Computed values

r2SCAN predicts that intermetallic Ag3Al (space group R3) has a shear modulus of 38 GPa and a Young's modulus of 101 GPa.
r2SCAN gives cubic perovskite strontium chromite a shear modulus of 114 GPa and a Young's modulus of 285 GPa.
r2SCAN predicts that intermetallic MgCoZn (space group Imma) has a shear modulus of 55 GPa and a Young's modulus of 138 GPa.
r2SCAN gives MgCdZn2O4 (space group Pmn21) a shear modulus of 36 GPa and a Young's modulus of 98 GPa.
r2SCAN gives intermetallic TaPd9Sn2 (space group P4/mmm) a shear modulus of 55 GPa and a Young's modulus of 150 GPa.
r2SCAN gives Cu2MgSnSe4 (space group I-42m) a shear modulus of 22 GPa and a Young's modulus of 59 GPa.
r2SCAN predicts that intermetallic Fe14CoGa (space group Cmmm) has a shear modulus of 79 GPa and a Young's modulus of 206 GPa.
r2SCAN predicts that LaZr4N5 (lanthanum zirconium nitride) (space group I4/m) has a shear modulus of 129 GPa and a Young's modulus of 324 GPa.